1. single-silanol-terminated (101) surface of α-cristobalite SiO2 with a hydroxyl density of 4.9 nm⁻², etch step (*O)3SiF + H2O(g) → (*O)2SiF(OH) + *OH (H2O breaking the Si-O back bond; biaxially strained by -4%), in-plane cell area of 1.50 nm²: r²SCAN+rVV10 (remark: this method missed its lab check on barriers) intrinsic activation barrier (referenced to the adsorbed reactants) 1.80 eV, transition-state energy relative to the separated reactants 1.09 eV, reverse barrier 1.46 eV